methylated amorphous SiO2 (a model of SiOCH), with 2.8 Si-CH3 and 1.4 OH per nm², H2 adsorbed on a full inhibitor layer of (dimethylamino)trimethylsilane (bound by SiMe3(NMe2) + H* → SiC3H9* + C2H7N; 0.7 per nm²), 1.45 nm² cell
functional: HSE06-D3(BJ)//r2SCAN+rVV10
remark: r2SCAN+rVV10 missed its lab check on layers' densities and losses; one patch of a glass that a learned potential made; the slab may have a lower form
molecular adsorption energy (negative if bound): -0.05 eV

non-crystalline HfO₂ with 6.7 surface OH groups per square nanometer, MoO2Cl2 adsorbed on a full inhibitor layer of aniline (bound by aniline + OH* → C6H6N* + H2O; 4.2 per nm²), supercell area of 1.19 nm²
functional: HSE06-D3(BJ)//r2SCAN+rVV10
remark: not checked against measurements; one patch of a glass that a learned potential made
molecular adsorption energy (negative if bound): -0.58 eV

clean tungsten (110) surface, (tert-butylimido)tris(dimethylamido)tantalum adsorbed on a full inhibitor layer of aniline (bound by aniline → C6H6N* + ½ H2; 2.0 per nm²), supercell area of 1.48 nm²
functional: r2SCAN+rVV10
remark: not checked against measurements
molecular adsorption energy (negative if bound): -1.15 eV

non-crystalline Al₂O₃ with 7.2 surface OH groups per square nanometer, W(CO)6 adsorbed, supercell area of 1.11 nm²
functional: HSE06-D3(BJ)//r2SCAN+rVV10
remark: not checked against measurements; includes a surface proton's move; one patch of a glass that a learned potential made; the slab has a lower form
molecular adsorption energy (negative if bound): -0.91 eV